Computed values

Formula, Case, Method, Remark, Result
adsorbate-free Al(111) surface, "ordered monolayer of the thiol C6HF5S (R-SH → RS* + ½ H2, R = pentafluorophenyl), 2-molecule cell, 4.15 molecules/nm²", rev-vdW-DF2, this kind of calculation missed its lab check; such changes were mostly too negative; a thicker slab binds a little more weakly, change in work function on coating 1.08 eV
"Ca/W co-substituted HfO2 (monoclinic, P21/c) with cation fractions of 6.25% and 6.25%, respectively", "relaxed lattice parameters and positions (zero stress), one Hf28Ca2W2O64 SQS, no configurational averaging", r²SCAN+rVV10, not checked against measurements, shortest edge of the pseudocubic cell 5.097 Å; middle edge of the pseudocubic cell 5.193 Å; longest edge of the pseudocubic cell 5.256 Å